{"compound": "TaW2ReS8", "space_group": "Amm2", "method": "HSE06+D3", "theoretical minimum direct band gap [eV]": 2.22, "theoretical fundamental gap including spin–orbit effects [eV]": 1.31, "theoretical density [g/cc]": 7.40, "E_compound − E_competing phases [meV per atom]": 21}
{"compound": "Ga2Al3", "space_group": "R-3m", "system": "spin-orbit: if heavy", "method": "r²SCAN with the coupling to phonons", "γ (r2SCAN, with SOC correction if any) [mJ/(mol K²)]": 6.79}